Simulation summary

We ran r2SCAN meta-GGA on Ta_Ni (site 1 of 2) in alpha-nickel molybdate [C2/m, monoclinic] (site fraction 1/4) and found that its highest spin moment of any atom is 1.669 μ_B.